Calculated properties

According to HSE06 on r²SCAN geometries, an O atom (bonded to 2 Ga; 3.86 Å from the defect) at an O vacancy holding one H (charge -1; as H on metal; the missing O was bonded to 1 In, 1 Ga and 1 Zn; nearest metals Zn at 1.5 Å, Ga at 2.0 Å, In at 2.8 Å, In at 3.2 Å and Ga at 3.3 Å) in amorphous InGaZnO₄ cooled from the melt at 270 K/ps (remark: such values missed their lab check; a learned potential made the glass; it may ionize in a larger cell; metals trap two of the electrons, and in HSE06 such forms are almost never as stable as charge +1) has an oxygen-17 quadrupolar coupling C_Q of -6.25 MHz.
According to LDA, wurtzite GaN with In on 33.3% of the cation sites ((0001) film at +1% biaxial strain, one quasi-random Ga32In16N48 cell, single domain) (remark: not checked against measurements) has a C11 of 293 GPa, a C12 of 116 GPa, a C13 of 97 GPa, a C33 of 316 GPa and a C44 of 78 GPa.
According to ωB97X-D3(BJ), the product complex of the gas-phase reaction CoCp(CO)2 + C6H5OH → Co(OC6H5)(CO)2 + CpH (singlet; second reactant: a molecular model of a phenolic hydroxyl; surface modeled: an oxidised carbon mask, or a resist) has a d(H–C) for the bond formed by the reaction of 1.10 angstrom and a hydrogen-carbon bond order from Mayer analysis for the bond that the reaction forms of 0.93.
According to harmonic transition-state theory on RPBE//rev-vdW-DF2, the reaction CH₃C(C)C(CH₃)CO* + O* → CH₂C(C)C(CH₃)CO* + OH* on the Ru(101̄5) surface has a lg(kf/s⁻¹) at 200 °C, site-normalised, unit coverages of 0.6, a lg(kf/s⁻¹) at 300 °C, site-normalised, unit coverages of 2.7, a lg(kf/s⁻¹) at 400 °C, site-normalised, unit coverages of 4.2 and a 300 °C reverse rate constant per site at unit coverages, log10(k/s⁻¹) of 2.0.
At the ωB97M(2)//PBE0-D3(BJ) level, the gas-phase reaction PH2(SMe) → PH2 + SMe (remark: not checked against measurements) shows a BDE at 298 K of 270.3 kJ/mol.
According to GGA-PBEsol, LuPt₂Si₂ (I4/mmm) (remark: not checked against measurements; the lattice has imaginary phonons at 295 K in one or more functionals) has a Sharvin conductance per unit area through the (001) plane of 0.736 ×10¹⁵ S/m², a Sharvin conductance per unit area through the (100) plane of 0.621 ×10¹⁵ S/m², a Sharvin conductance per unit area through the (110) plane of 0.606 ×10¹⁵ S/m², a Sharvin conductance per unit area through the (101) plane of 0.657 ×10¹⁵ S/m², a Sharvin conductance per unit area through the (111) plane of 0.625 ×10¹⁵ S/m² and a ballistic conductance per area, mean over all planes of 0.674 ×10¹⁵ S/m².
According to r²SCAN-D4//ωB97X-D3(BJ), the gas-phase dissociative electron attachment e⁻ + TiCp2Me → TiCpMe + Cp⁻ (remark: not checked against measurements) has a thermochemical threshold at 0 K of 2.25 eV.
At the ωB97X-D3(BJ) level, gaseous Mo(PhEt)(CO)2⁻ (doublet, anion of: dicarbonyl(ethylbenzene)molybdenum) shows a net atomic charge of molybdenum in the Hirshfeld scheme of 0.19 e, a Hirshfeld charge on the ethylbenzene ligand of -0.54 e, a net charge on each carbonyl ligand from Hirshfeld population analysis of -0.33 e, a Hirshfeld spin population on the Mo atom of 0.50, a Hirshfeld spin population on the ethylbenzene ligand of 0.14 and a spin population of each coordinated CO from Hirshfeld analysis of 0.18.
According to ωB97X-D3(BJ), the oxidative addition reaction Ru(CO)₄ + NH₃ → RuH(NH₂)(CO)₄ in the gas phase has a net charge on the Ru atom in reactant 1 by Hirshfeld partitioning of 0.13 e, a N–H bond length (reacting bond, second reactant) of 1.01 angstrom, a Mayer bond order of the reacting N-H bond in the second reactant of 1.00 and a Hirshfeld (stockholder) charge of nitrogen in the second reactant of -0.33 e.
According to r²SCAN on HSE06 geometries, the N interstitial in ordered Hf₀.₅Zr₀.₅O₂ (Pc) (polar orthorhombic phase, Hf and Zr in alternate (001) planes, charge 0, spin 1/2, about C1 symmetry, nucleus: O with 2 Zr at 2.01 to 2.22 Å and 1 Hf at 2.14 Å, 2.53 Å from the atom with the most spin) (remark: in a test radical the isotropic part was over 25% off the all-electron value) has an isotropic ¹⁷O hyperfine constant A_iso of -11.4 MHz and a ¹⁷O anisotropic HFCC A_aniso (A∥ = A_iso + 2A_aniso) of -5.40 MHz.
According to LDA + Kubo-Greenwood on PBEsol geometries, randomly distributed Si_Ti substitutional defects in TiSi (Pnma) (12% of Ti sites, equivalent to 6.2 per 100 total lattice sites, no thermal vibrations, isotropic average) (remark: not checked against measurements; may be somewhat high, as the method gives the perfect crystal a resistivity too; the host has few or slow carriers, so it may be off severalfold; many defects may have changed form on relaxing) has a ρ0 of 160 μΩ cm and a residual resistivity per unit defect concentration of 26 μΩ cm per % of sites.
According to r²SCAN-D4//ωB97X-D3(BJ), S-atom loss on electron ionization of gaseous MoSF₃ (products: MoF₃⁺ + S + 2 e⁻) (remark: not checked against measurements) has a thermochemical threshold at 0 K of 13.53 eV.
According to ωB97M-V/SMD//B3LYP-D4, the intermediate in the aqueous cleavage of the Al-N bond of [Al(OH)3-NH2]⁻ (a cluster model of AlN in an alkali) by HF2⁻ (3 further explicit waters, etchant at 1 mol/L, a path on which the metal first binds the new group; at this point: with the bond whole and a new group other than water on the metal) (remark: continuum solvation is poor at so high a charge) has a Wiberg bond order (WBO) of the aluminum–nitrogen bond to the leaving group of 0.31, an IAO charge on the central Al atom of 1.46 e, a net atomic charge of the leaving N from IAO population analysis of -0.80 e and a Wiberg bond index of the newly formed Al–F bond of 0.42.
According to PW6B95-D3(BJ)//ωB97X-D3(BJ), the protolytic elimination of H₂ from SiH₂I₂ + HI to form SiHI₃ in the gas phase (remark: the same calculation in ωB97M-V missed its lab check on activation energies) has an enthalpy of activation at 298 K (singlet pathway, from separated reactants) of 145.8 kJ/mol.
At the transition-state theory on optB88-vdW//r²SCAN+rVV10 level, the reaction O-H* + HfCp2Me2 → O-Hf(C5H5)2Me* + CH4 (HfCp2Me2 = bis(cyclopentadienyl)dimethylhafnium) at a full inhibitor layer of bis(dimethylamino)dimethylsilane (bound by SiMe2(NMe2)2 + H* → SiC4H12N* + C2H7N; 1.7 per nm²) on amorphous HfO₂ with 6.7×10¹⁴ OH/cm² (1.19 nm² slab cell, gas phase at 10 Pa) (remark: not checked against measurements; one patch of a glass that a learned potential made; with estimated vibrations) shows a lg(r_net / s⁻¹) per site, competing pathways excluded, T = 150 °C of -17.2, a lg(r_net / s⁻¹) per site, competing pathways excluded, T = 250 °C of -14.5 and a lg(r_net / s⁻¹) per site, competing pathways excluded, T = 350 °C of -12.5.
According to HSE, C replacing Si in alpha-quartz SiO₂ (P3₂21) (total magnetization (μB): 1 for q = -1, 0 for q = -2) (remark: it has rearranged away from the named sites; one charge is never the lowest (negative U); the same atoms are lower as another defect; a lower electronic state was found; such values missed their lab check) has an emission FWHM at 0 K for hole capture in charge state -2 of 0.73 eV.